{"formula": "Mg2Cu", "sg": "Fddd, orthorhombic", "case": "neutral Cu(Mg) (site 2 of 2), periodic cell with 36 atoms", "xc": "PBEsol", "density of states within about 0.4 eV of the Fermi level [states/eV per atom]": 0.328}
{"formula": "Y5Ge3O", "sg": "P6_3/mcm, hexagonal", "case": "S(O), 1 out of 4", "xc": "SOGGA", "density of states within about 0.4 eV of the Fermi level [states/eV per atom]": 0.432}
{"formula": "Mn3Ge", "sg": "Pm-3m, cubic", "measured": "Mn3Ge (D0_19, P63/mmc): ordered moment 2.4 μB (for Mn, 77 K, composition Mn3.4Ge)", "xc": "LDA", "density of states within about 0.4 eV of the Fermi level [states/eV per atom]": 1.233, "spin polarisation near the Fermi level [%]": 50.41, "largest spin moment on one atom [μB]": 1.569}
{"formula": "La2Rh4AlGe3", "sg": "P-4m2, tetragonal", "case": "neutral V(Ge) (4-fold site), periodic cell with 30 atoms", "xc": "HSE06", "density of states within about 0.4 eV of the Fermi level [states/eV per atom]": 0.369}
{"formula": "Y4BiAsTe2", "sg": "P2/m, monoclinic", "xc": "vdW-DF-cx", "density of states within about 0.4 eV of the Fermi level [states/eV per atom]": 0.399}
{"formula": "V5Rh4Pd", "sg": "P4/mmm, tetragonal", "case": "Ti(V) (site 1 of 3), dopant: Ti, 20%", "xc": "HSE06", "remark": "doubtful: the k-mesh, or the interpolation on it, may be too coarse", "density of states within about 0.4 eV of the Fermi level [states/eV per atom]": 0.782}
{"formula": "Cu2Sn3Pb", "sg": "Pn-3m, cubic", "xc": "PBEsol+D3", "remark": "doubtful", "density of states within about 0.4 eV of the Fermi level [states/eV per atom]": 0.536}
{"formula": "NbVW2", "sg": "F-43m, cubic", "case": "Mn(V), 1 out of 8", "xc": "HSE06", "density of states within about 0.4 eV of the Fermi level [states/eV per atom]": 0.638}
{"formula": "Y5Si3", "sg": "P63/mcm", "xc": "AM05", "density of states within about 0.4 eV of the Fermi level [states/eV per atom]": 0.683}
{"formula": "ScInMnMoO6", "sg": "R3, rhombohedral", "xc": "rSCAN", "density of states within about 0.4 eV of the Fermi level [states/eV per atom]": 0.290, "spin polarisation near the Fermi level [%]": 100, "largest spin moment on one atom [μB]": 4.386}
{"formula": "TiNb3CN3", "sg": "Pm-3m, cubic", "case": "Si(C), 1 out of 4", "xc": "r²SCAN+SOC", "density of states within about 0.4 eV of the Fermi level [states/eV per atom]": 0.431}
{"formula": "La6Ir2PtNi", "sg": "R3", "xc": "PBEsol", "density of states within about 0.4 eV of the Fermi level [states/eV per atom]": 0.749}